{"compound": "interphase-boundary diffusion of Bi along the coincidence-matched Cu(111)/Ru(0001) interface", "system": "heterointerface cell of 13:12 surface cells at 16.1°, Ru lattice strained to fit by -2.7% and -2.7%", "method": "RPBE", "remark": "the same calculation in r2SCAN missed its lab check; an idealized interface", "diffusion barrier of the Bi_CuV_Cu pair along [-101] [eV]": 1.06, "diffusion barrier of the Bi_CuV_Cu pair along [1-21] [eV]": 1.06}